Computed values

## Hf3Nb2Cr3N8 (Pm), +1.5% biaxial strain in the (100) plane
DFT-PBEsol results
cell parameter a: 5.383 Å
cell parameter along the b axis: 3.138 Å
cell length c: 9.949 Å
calculated density: 9.948 g/cm^3
mean NN distance: 2.117 Å
minimum first-shell distance around Cr: 2.051 Å

## C3Ge5 (P-43m, cubic), +1% uniaxial strain along [001]
B3LYP results
calculated band-gap energy: 0.5 eV

## La4SSe3 (Pm-3m, cubic)
rev-vdW-DF2 results
formation energy: -2.1 eV atom⁻¹

## Ga2PAs (Cm), +1.6% uniaxial strain along [001]
HSE06@PBE results
calculated Eg (direct): 1.690 eV
experiment: GaP0.5As0.5 (alloy, F-43m): smallest direct gap 2.04 eV (polycrystal, 1e+17 carriers per cm³, 300 K, electroreflectance)

## CuO2Sn (I4mm, tetragonal)
DFT-r2SCAN results
volume per atom: 15 Å³/atom

## GeSi (R-3m, rhombohedral), -2% uniaxial strain along [11-20]
PET-OMat-S (machine-learned potential) results
softest optical mode frequency at q = 0 (negative if unstable): 74.60 cm^-1

## HfO4Si (I-4m2, tetragonal)
DFT-PBEsol results
remark: doubtful
harmonic mean of the directional hole effective masses: 5.124 m₀

## Ga4O8Si (C2/m, monoclinic), at 1.5 GPa
CHGNet 0.3.0 (machine-learned potential) results
volume per atom: 11 Å³/atom